Calculated properties

Task: estimate the r²SCAN result for a sulfur interstitial (S_i) in tantalum disilicide (TaSi2) (P6222) (S takes a site of Si and pushes that atom out, under 1 bar of S2, if no compound forms) (remark: not checked against measurements).
Answer: log10 of the solubility in S atoms per host atom (100 °C) -67.7, log10 of the solubility in S atoms per host atom (400 °C) -39.7 and log10 of the solubility in S atoms per host atom (800 °C) -26.6

Task: estimate the RPBE on rescaled r²SCAN geometries result for a sulfur interstitial (S_i) in platinum (Pt) (Fm-3m) (under 1 bar each of H2S and H2, if no compound forms) (remark: not checked against measurements; run without spin, though r2SCAN would give the crystal moments; the small cell strains the interstitial, raising its energy).
Answer: log10 of the solubility in S atoms per host atom (100 °C) -39.5, log10 of the solubility in S atoms per host atom (400 °C) -23.1 and log10 of the solubility in S atoms per host atom (800 °C) -15.3